Computed values

We ran GGA-PBEsol on the (100) orthorhombic Pt3Ge2 surface (Cmcm) and found that its surface energy is 1.25 J m⁻².
When monoclinic Ba2PtSb2 (C2/m) is calculated with r2SCAN+rVV10, the formation energy per atom is -1.11 eV atom⁻¹.
We ran r2SCAN+rVV10 on Ba5Zn2 (C2/c) and found that its crystallographic density Dx is 4.21 g/cc, its decomposition energy (negative if stable) is 46 meV atom⁻¹, its cohesion energy is 2.15 eV atom⁻¹ and its density of states at the Fermi energy is 0.91 per eV per atom.
We ran r2SCAN+U+rVV10 on monoclinic MgCoO2 (P21/m) and found that its V/N is 9.4 A^3/atom.
We ran r²SCAN on Ta2V2C3 (C2/m) and found that its calculated band-gap energy is 0.00 eV.
We ran r²SCAN on orthorhombic Pd13Hg3 (Amm2) and found that its net spin moment is 0.00 μB per atom.
When monoclinic HfGe2O6 (C2/c) is calculated with r²SCAN, the crystallographic density Dx is 5.53 g/cc, the decomposition energy (negative if stable) is 63 meV atom⁻¹ and the cohesion energy is 5.89 eV atom⁻¹.
We ran r2SCAN+rVV10 on Bi2Fe4O9 (Pbam) and found that its Wulff shape elongation is 1.19, its degree of flatness of the equilibrium particle shape is 1.02, its area fraction of the dominant facet family in the Wulff shape is 32 %, its average surface energy of the equilibrium crystal shape is 1.118 J m⁻², its E_form (5 nm NP) is -1.472 eV atom⁻¹ and its degree of sphericity of the equilibrium crystal habit is 0.94.